Computed values

Formula & Space group & Theory & Result \\
\hline
Yb$_{3}$Ir$_{4}$Ge$_{13}$ & Pm-3n & r2SCAN & site moments (Yb) 0.13 μB \\
K3PuF6 & P21/c & r2SCAN+U & site moments (Pu) 4.37 μB \\